Calculated properties

| crystal | symmetry | functional | remark | formation energy [eV/atom] |
|---|---|---|---|---|
| rhombohedral InCoF6 | R-3 | DFT (PBEsol) | - | -2.08 |
| rhombohedral Sc2OS | R-3m | DFT (r2SCAN) | - | -2.54 |
| tetragonal Mg3Sc2Os | P4/mmm | DFT (LDA) | - | -0.25 |
| tetragonal Ca2AgAl7 | P4mm | DFT (LDA) | - | -0.30 |
| hexagonal WCoP | P-62m | DFT (r2SCAN) | - | -0.38 |
| BaSrLaNbO6 | Cm | r2SCAN+D3(BJ)-ATM | - | -3.32 |
| KSrMg4 | F-43m | MS0 | - | 0.06 |
| tetragonal BaMgPd2Zn | I-4m2 | AM05 | doubtful: it includes the strain energy of another functional's geometry | -0.48 |
| orthorhombic RhPtZnCd | Pmmm | BLYP | - | -0.26 |
| Cs3Nb2BiO9 | P-3m1 | optB88-vdW | - | -2.29 |
| trigonal GaAlN2 | P3m1 | TM | - | -0.99 |
| orthorhombic Ta4Pd5Au | Cmmm | rev-vdW-DF2 | - | -0.30 |